Formula  Symmetry  Method  Remark  Ni2CuIn–Co2CuIn mixing energy (P4/mmm endmembers as reference) [meV/atom]
orthorhombic CoNiCuIn  Pmmm, no. 47  r2SCAN  doubtful: the cell and its end members may not have kept one structure  12.64